Calculated properties

HSEsol gives neutral O at an interstitial site in InCrHf2 in P4/mmm, tetragonal (32-atom simulation cell) a density of states within about 0.4 eV of the Fermi level of 0.412 states/eV per atom.
r2SCAN predicts that neutral Hf on the Pd site (site 1 of 4) in Sn2Pd9Hf in P4/mmm, tetragonal (24-atom simulation cell) has a density of states within about 0.4 eV of the Fermi level of 0.422 states/eV per atom.
HSE06 gives In8CuAg3 in P422, tetragonal a density of states within about 0.4 eV of the Fermi level of 0.328 states/eV per atom.
PBEsol predicts that a neutral native As interstitial in Cu2Ca2AsSb in P-6m2, hexagonal (24-atom simulation cell) has a density of states within about 0.4 eV of the Fermi level of 0.270 states/eV per atom.
r2SCAN predicts that Li substituting for Pd (site 2 of 2) in WPd3 in I4/mmm (6.67% Li) has a density of states within about 0.4 eV of the Fermi level of 0.620 states/eV per atom.
r2SCAN gives a substitutional Ag dopant in Ir (x_Ag = 3.7%) a density of states within about 0.4 eV of the Fermi level of 0.951 states/eV per atom.
r2SCAN gives a neutral native In interstitial in InHf4Te8 in R-3m, rhombohedral (26-atom simulation cell) a density of states within about 0.4 eV of the Fermi level of 0.396 states/eV per atom.
PBEsol gives a neutral vacancy on the Sb sublattice in NbTa2Sb in P42/mmc, tetragonal (32-atom simulation cell) a density of states within about 0.4 eV of the Fermi level of 0.862 states/eV per atom.
r2SCAN predicts that PtRu6Nb5 in C2/m, monoclinic has a density of states within about 0.4 eV of the Fermi level of 0.680 states/eV per atom.
HSE06 gives AlIr2NbCa in F222, orthorhombic a density of states within about 0.4 eV of the Fermi level of 0.568 states/eV per atom.
r²SCAN+SOC predicts that AlNi6Te2 in Cm, monoclinic has a density of states within about 0.4 eV of the Fermi level of 0.713 states/eV per atom.
HSE06 predicts that Ga2Mg5Ba in Immm, orthorhombic has a density of states within about 0.4 eV of the Fermi level of 0.340 states/eV per atom.
HSE06 predicts that Mg2Pt6B in P4/mmm has a density of states within about 0.4 eV of the Fermi level of 0.401 states/eV per atom.
BEEF-vdW predicts that H on the O site in hexagonal ZrO in P-62m, hexagonal (1/18 substitution) has a density of states within about 0.4 eV of the Fermi level of 0.206 states/eV per atom.
vdW-DF predicts that a neutral vacancy on the In sublattice in SnIn2MnO6 in R-3, rhombohedral (30-atom simulation cell) (remark: not the ground state) has a density of states within about 0.4 eV of the Fermi level of 0.068 states/eV per atom, a spin polarisation near the Fermi level of 96.55 %, a net spin moment of the cell of 12 μB and a largest spin moment on one atom of 4.575 μB.
BEEF-vdW gives YScCu in P31m a density of states within about 0.4 eV of the Fermi level of 0.897 states/eV per atom.
optPBE-vdW predicts that a neutral vacancy on the Mn sublattice (site 2 of 2) in Mn2YSi in R3m, rhombohedral (32-atom simulation cell) has a density of states within about 0.4 eV of the Fermi level of 0.842 states/eV per atom, a spin polarisation near the Fermi level of -1.96 %, a net spin moment of the cell of 4.184 μB and a largest spin moment on one atom of 1.515 μB.
optB88-vdW predicts that C15 Al2Sc has a density of states within about 0.4 eV of the Fermi level of 0.550 states/eV per atom.
mTASK predicts that Sb3Te2Se2 in C2/m, monoclinic has a density of states within about 0.4 eV of the Fermi level of 0.333 states/eV per atom.
PBEsol predicts that a neutral Ag vacancy (site 2 of 2) in RhPd12Ag3 in P4/mmm (32-atom cell) has a density of states within about 0.4 eV of the Fermi level of 1.275 states/eV per atom, a spin polarisation near the Fermi level of -4.89 %, a net spin moment of the cell of 4.281 μB and a largest spin moment on one atom of 0.847 μB.
PBEsol predicts that Ru substituting for Nb in WC-type NbN in P-6m2 (1 in 18) has a density of states within about 0.4 eV of the Fermi level of 0.183 states/eV per atom.
PBEsol predicts that Al6PtPd7La2 in Pm, monoclinic has a density of states within about 0.4 eV of the Fermi level of 0.481 states/eV per atom and an energy of mixing from LaPt4Al3 and LaPd4Al3 in the R-3m structure of 8.377 meV/atom.
r2SCAN gives Bi on the Nb site (4-fold site) in Nb5Si3 in Fmmm, orthorhombic (1/20 substitution) a density of states within about 0.4 eV of the Fermi level of 0.467 states/eV per atom.
PBEsol predicts that Ge on the Ga site (site 1 of 2) in Ga4ZnMn5 in P4/mmm, tetragonal (x_Ge = 5%) has a density of states within about 0.4 eV of the Fermi level of 0.567 states/eV per atom, a spin polarisation near the Fermi level of -30.48 %, a net spin moment of the cell of 60.97 μB and a largest spin moment on one atom of 2.578 μB.
r2SCAN predicts that a neutral vacancy on the Mn sublattice in Pt5MnP in P4/mmm, tetragonal (28-atom simulation cell) has a density of states within about 0.4 eV of the Fermi level of 0.535 states/eV per atom, a spin polarisation near the Fermi level of 15.55 %, a net spin moment of the cell of 13.83 μB and a largest spin moment on one atom of 4.269 μB.
HSE06 gives HfWN2 in P-6 a density of states within about 0.4 eV of the Fermi level of 0.108 states/eV per atom.
r2SCAN predicts that Au2NiCo3Mn2N in Fmm2, orthorhombic has a density of states within about 0.4 eV of the Fermi level of 0.554 states/eV per atom, a spin polarisation near the Fermi level of -24.94 % and a largest spin moment on one atom of 3.360 μB.
r2SCAN gives Ru2Sm2O7 in Fd-3m, cubic (remark: doubtful) a density of states within about 0.4 eV of the Fermi level of 0.623 states/eV per atom, a spin polarisation near the Fermi level of 97.09 % and a largest spin moment on one atom of 4.908 μB.
PBEsol gives Cd on the Pd site (site 1 of 3) in ZnPd8Mg2 in P4/mmm, tetragonal (1/32 substitution) a density of states within about 0.4 eV of the Fermi level of 0.678 states/eV per atom.
LDA gives D022 Al3Ti in I4/mmm, tetragonal a density of states within about 0.4 eV of the Fermi level of 0.466 states/eV per atom.
HSE06 predicts that a neutral Sc vacancy (12-fold site) in Sc3Cu6Ga5 in C2/m (28-atom cell) has a density of states within about 0.4 eV of the Fermi level of 0.365 states/eV per atom.
vdW-DF3-opt1 gives a neutral Mo-on-Pt antisite in Mo6PtNi in P4/mmm (32-atom cell) a density of states within about 0.4 eV of the Fermi level of 0.938 states/eV per atom.